Calculated properties

compound & symmetry & case & functional & energy of hydrolysis to GeH4 [eV per H₂O] \\
\hline
ScNi4Ge2 & P42/mnm & anion: Ge & r2SCAN & -1.84 \\